Computed values

1. orthorhombic CoPtO3 in No. 65: r2SCAN+U maximum local magnetic moment 2.66 μ_B, saturation magnetisation μ_0M_s 0.64 T
2. hexagonal La5Sn3I in No. 193: DFT-PBE maximum local magnetic moment 0.25 μ_B, saturation magnetisation μ_0M_s 0.07 T, absolute spin polarisation at the Fermi level 41 %, magnetic energy difference ΔE = E_other − EFM (lowest-energy other order) 14 meV per magnetic atom
3. cubic TmRe in No. 221: DFT-r2SCAN (remark: 4f moments left out) maximum local magnetic moment 1.01 μ_B, saturation magnetisation μ_0M_s 0.36 T, absolute spin polarisation at the Fermi level 45 %, magnetic energy difference ΔE = E_other − EFM (lowest-energy other order) 13.7 meV per magnetic atom
4. triclinic Cs3K2Os2O11 in No. 1: DFT-r2SCAN (remark: the magnetic order is undecided) maximum local magnetic moment 0.80 μ_B, saturation magnetisation μ_0M_s 0.03 T, magnetic energy difference ΔE = E_other − EFM (lowest-energy other order) 0.0 meV per magnetic atom
5. Li2MnCl4 in R3m: r2SCAN+U+rVV10 maximum local magnetic moment 4.46 μ_B, saturation magnetisation μ_0M_s 0.00 T, magnetic energy difference ΔE = E_other − EFM (lowest-energy other order) -14 meV per magnetic atom
6. orthorhombic CrRe3B2 in No. 42: DFT-r2SCAN maximum local magnetic moment 1.18 μ_B, saturation magnetisation μ_0M_s 0.13 T, absolute spin polarisation at the Fermi level 9 %, magnetic energy difference ΔE = E_other − EFM (lowest-energy other order) 18 meV per magnetic atom
7. monoclinic Pb2MnTeO6 in No. 12: r2SCAN+U maximum local magnetic moment 4.21 μ_B, saturation magnetisation μ_0M_s 0.00 T, magnetic energy difference ΔE = E_other − EFM (lowest-energy other order) -27 meV per magnetic atom
8. hexagonal FeCoGa in No. 194: DFT-PBE maximum local magnetic moment 2.49 μ_B, saturation magnetisation μ_0M_s 1.05 T, absolute spin polarisation at the Fermi level 35 %, magnetic energy difference ΔE = E_other − EFM (lowest-energy other order) 62 meV per magnetic atom